DFT results

amorphous HfO2 with 6.7 OH per nm², reaction C5H13O2Si* + H2O → C5H14O3Si + H* at a full inhibitor layer of trimethoxy(propyl)silane (bound by Si(nPr)(OMe)3 + H* → SiC5H13O2* + CH4O; 2.5 per nm²), 1.19 nm² cell, gas at 10 Pa | transition-state theory on optB88-vdW//r2SCAN+rVV10 (remark: r2SCAN+rVV10 missed its lab check on layers' densities and losses; a higher saddle may lie on the way; one patch of a glass that a learned potential made; the loss may only thin the layer; with estimated vibrations) | log10 of the net rate per site in s⁻¹ at 150 °C, for this reaction in the absence of competing ones: -9.9 | log10 of the net rate per site in s⁻¹ at 250 °C, for this reaction in the absence of competing ones: -8.0 | log10 of the net rate per site in s⁻¹ at 350 °C, for this reaction in the absence of competing ones: -6.6 | log10 of the net rate per site in s⁻¹ at 450 °C, for this reaction in the absence of competing ones: -5.6